According to r2SCAN0, Ag3Al2GaSe6 [C2] has an enthalpy of mixing ΔH_mix from the P-4m2 end members AgAlSe2 and AgGaSe2 of 0.806 meV atom⁻¹.